GaPPt₅ in P4/mmm, no. 123, -4.5% strain along [110], no Poisson relaxation; rev-vdW-DF2; density of electronic states g(E) within roughly 0.2 eV on either side of the Fermi level: 0.195 states/eV per atom; strain energy: 44.97 meV/atom; uniaxial tensile stress (negative in compression): -22.59 GPa
Ag₂Hg₂LaMg in P3̄m1, no. 164; r2SCAN; density of electronic states g(E) within roughly 0.2 eV on either side of the Fermi level: 0.618 states/eV per atom
Ca₂CuO₄Zn in P4/mmm, no. 123; vdW-DF-cx; density of electronic states g(E) within roughly 0.2 eV on either side of the Fermi level: 0.086 states/eV per atom
CuNbRuW in Pmm2, no. 25; BEEF-vdW; density of electronic states g(E) within roughly 0.2 eV on either side of the Fermi level: 0.840 states/eV per atom; mean Fermi velocity ⟨vF⟩: 3.344 10⁵ m/s
Sr3PdAs4 in Immm; LDA; density of electronic states g(E) within roughly 0.2 eV on either side of the Fermi level: 0.327 states/eV per atom
Al₂InRh in I4̄m2, no. 119; r2SCAN; density of electronic states g(E) within roughly 0.2 eV on either side of the Fermi level: 0.530 states/eV per atom; mean Fermi velocity ⟨vF⟩: 4.011 10⁵ m/s; direction-averaged Drude plasma frequency: 4.727 eV; basal-plane Drude plasma energy ħω_p: 5.012 eV; c-axis Drude plasma frequency: 4.098 eV; orientationally averaged ρλ figure of merit: 12.91 10⁻¹⁶ Ω m²
MgSn₂ in R32, no. 155; HSE06 (remark: doubtful); density of electronic states g(E) within roughly 0.2 eV on either side of the Fermi level: 0.462 states/eV per atom
Ag₃BiSe₄ in C2/m, no. 12; HSEsol; density of electronic states g(E) within roughly 0.2 eV on either side of the Fermi level: 0.282 states/eV per atom
ScPt2Al in P63/mmc, on the lattice of ScPt2Sn; WC; density of electronic states g(E) within roughly 0.2 eV on either side of the Fermi level: 0.659 states/eV per atom
Ca₂La₄NOSn₂ in I4/mmm, no. 139; PBEsol+SOC; density of electronic states g(E) within roughly 0.2 eV on either side of the Fermi level: 0.677 states/eV per atom
C₂MgSiZr₄ in P6̄m2, no. 187; SCAN+rVV10; density of electronic states g(E) within roughly 0.2 eV on either side of the Fermi level: 0.522 states/eV per atom
HfN₄TaTi₂ in Pmmm, no. 47; PBEsol; density of electronic states g(E) within roughly 0.2 eV on either side of the Fermi level: 0.396 states/eV per atom; Hill shear modulus: 179.2 GPa; Hill Young's modulus EH: 449.6 GPa; Poisson's ratio from the Hill-averaged bulk and shear moduli: 0.255; longitudinal sound velocity vl (polycrystalline): 7.233 km/s; S-wave velocity of the polycrystalline material: 4.149 km/s
Mo₂RhS₂Se₄ in P3m1, no. 156; PBEsol+SOC; density of electronic states g(E) within roughly 0.2 eV on either side of the Fermi level: 0.282 states/eV per atom
CuHfNiRh in Pmmm, no. 47, under biaxial strain of -0.8% in the (001) plane; r2SCAN; density of electronic states g(E) within roughly 0.2 eV on either side of the Fermi level: 0.268 states/eV per atom; mean Fermi velocity ⟨vF⟩: 3.064 10⁵ m/s; strain energy: 1.749 meV/atom; direction-averaged in-plane stress σip (positive for tension): -2.574 GPa
Mg₃Ru in P6₃/mmc, no. 194; SOGGA; density of electronic states g(E) within roughly 0.2 eV on either side of the Fermi level: 0.601 states/eV per atom
TiZrW2Si2 in I4mm; r2SCAN; density of electronic states g(E) within roughly 0.2 eV on either side of the Fermi level: 0.473 states/eV per atom